Computed values

cubic CsBaP [#216], element: Ba
functional: r2SCAN, harmonic
single-axis r.m.s. atomic displacement √⟨u²⟩ of Ba at T = 298 K (r2SCAN meta-GGA): 0.163 Å